DFT results

Q: What does HSE give for AcAlN2 (space group P21/c)?
A: The static dielectric constant is 35.

Q: What does r²SCAN give for rhombohedral CsBiSc2O6 (space group R-3, no. 148)?
A: The magnetic moment is 0.0 μB/atom.

Q: What does r2SCAN+rVV10 give for orthorhombic Cs2TlAs7 (space group P2_12_12_1, no. 19) (temperature: 300)?
A: The lattice thermal conductivity along c at 300 K by the Boltzmann equation in r2SCAN is 0.17 W/(m K).

Q: What does r2SCAN+rVV10 give for the (101) surface of chalcopyrite CuGaTe2 (space group I-42d)?
A: The surface energy is 0.6 J/m2.

Q: What does HSE give for Cu2GeO3 (space group Cm) (no spin)?
A: The theoretical least direct gap is 1.88 eV and the density is 6.24 g/cm³.

Task: estimate the r²SCAN result for rhombohedral Sr4La4Al6WSiO24 (space group R3, no. 146).
Answer: density 6.29 g/cm³, energy above competing phases 52 meV/atom and cohesive energy 6.48 eV/atom

Task: estimate the r²SCAN result for monoclinic Mg5Zn(NO3)(OH)7F4 (space group P2_1, no. 4).
Answer: magnetic moment 0.0 μB/atom

Q: What does r2SCAN+rVV10 give for tetragonal NdHf3S6 (space group I4_1/amd, no. 141)?
A: The volume is 22 Å³/atom.

Task: estimate the r²SCAN result for tetragonal Zr2HgZn2 (space group P4/mbm, no. 127).
Answer: density 9.11 g/cm³, energy above competing phases -1 meV/atom, cohesive energy 3.27 eV/atom and states at Fermi level 0.35 per eV per atom

Task: estimate the r2SCAN+rVV10 result for rhombohedral Bi3ScS6 (space group R-3, no. 148).
Answer: shear modulus 16 GPa and Young's modulus 44 GPa

Task: estimate the r2SCAN+U result for FeVO4-I.
Answer: free path beyond which half of the heat is carried at 300 K by the Boltzmann equation in r2SCAN+U 40.1 nm and share of the heat-carrying phonons' scattering that is by four-phonon collisions at 300 K by the Boltzmann equation in r2SCAN+U 14.6 %

Task: estimate the r²SCAN result for tetragonal CsSrLaNi6P6 (space group P4/nmm, no. 129).
Answer: bulk modulus 72 GPa

Task: estimate the r²SCAN result for BaTiO(BO3)F (space group P1).
Answer: bulk modulus 67 GPa

Q: What does r²SCAN give for orthorhombic CaSiN2 (space group P2_12_12_1, no. 19)?
A: The formation energy is -1.4 eV/atom.

Task: estimate the r²SCAN result for monoclinic BiIr2SbS2 (space group P2_1, no. 4).
Answer: density 11.22 g/cm³, energy above competing phases 6 meV/atom and cohesive energy 4.60 eV/atom

Q: What does r2SCAN+U give for Ni4Nb2O9 (space group Pnna)?
A: The magnetic moment is 0.0 μB/atom.